DFT results

crystal & symmetry & case & theory & remark & result & expt. \\
\hline
TiNbTa4Ni2Al16 & Fmm2 & - & SevenNet-0 (machine-learned potential) & - & cell volume per atom 15.6 Å³/atom & - \\
CrMoN$_{4}$W$_{2}$ & No. 187 & - & PBEsol & - & D(E) averaged from about 0.2 eV below to about 0.2 eV above E$_{F}$ 0.495 states/eV per atom; Hill-averaged shear modulus G$_{H}$ 225.8 GPa; Hill Young's modulus E$_{H}$ 568.2 GPa; elastic modulus C$_{11}$ 660.7 GPa; elastic modulus C$_{12}$ 240.8 GPa; elastic modulus C$_{13}$ 223.9 GPa & - \\
Pd$_{4}$V$_{5}$W$_{3}$ & No. 107 & - & PBEsol & - & D(E) averaged from about 0.4 eV below to about 0.4 eV above E$_{F}$ 0.810 states/eV per atom; Hill-averaged shear modulus G$_{H}$ 30.56 GPa; Hill Young's modulus E$_{H}$ 87.72 GPa; ω$_{max}$(Γ) of the simulation cell 321.6 cm⁻¹; excess enthalpy over a mechanical mixture of P4/nmm V$_{2}$Pd and P4/nmm W$_{2}$Pd 35.17 meV/atom; Poisson's ratio ν$_{H}$ in the Hill approximation 0.435 & - \\
BeCu2Br4 & I-42m & Se substituting for Br, 1 in 20 & r2SCAN+rVV10 & - & total magnetization of the cell 1 μB; largest on-site spin moment 0.199 μB & - \\
Ni$_{2}$Si$_{3}$ & No. 194 & neutral V$_\text{Ni}$ center, 40-site supercell, μ_Si at the Si-rich limit & BLYP & doubtful: it includes the strain energy of another functional's geometry & E$_{form}$ 1.07 eV & - \\
Fe$_{2}$K$_{2}$O$_{5}$Rb$_{4}$ & No. 8 & In$_\text{Fe}$ center (site 1 of 2), 1 out of 4 & rev-vdW-DF2+U & - & total magnetization of the cell 5.002 μB; largest on-site spin moment 3.886 μB & - \\
ScCoCuIn & F-43m & - & r²SCAN & - & D(E) averaged from about 0.4 eV below to about 0.4 eV above E$_{F}$ 0.380 states/eV per atom; spin polarisation in the vicinity of the Fermi level 6.01 %; largest on-site spin moment 1.724 μB & - \\
BiO$_{5}$RbSr$_{2}$(100) slab & No. 71 & t$_{film}$ = 8.5 Å & r²SCAN & - & ionization potential (IP) 4.34 eV & - \\
Br$_{9}$I$_{3}$Pt$_{4}$ & No. 1 & - & r2SCANh & - & calculated band gap 1.45 eV & - \\
LiO & No. 187 & - & PBEsol & - & length of lattice vector a 3.106 Å; lattice parameter c 3.927 Å; volumetric mass density 2.321 g/cc; average nearest-neighbor distance ⟨d$_{NN}$⟩ 1.789 Å; mean nearest-neighbour (NN) distance of lithium for a coordination number of 6 2.054 Å & LiO (hexagonal, P63/mmc): density 2.31 g/cm³ (298 K) \\
MoRu$_{12}$W$_{3}$ & No. 25 & - & r²SCAN & - & length of lattice vector a 4.339 Å; lattice parameter b 5.467 Å; lattice parameter c 9.462 Å & - \\
CoCr$_{3}$ & No. 63 & - & optB88-vdW & doubtful & D(E) averaged from about 0.2 eV below to about 0.2 eV above E$_{F}$ 0.764 states/eV per atom; spin polarisation in the vicinity of the Fermi level 53.68 %; largest on-site spin moment 1.195 μB & - \\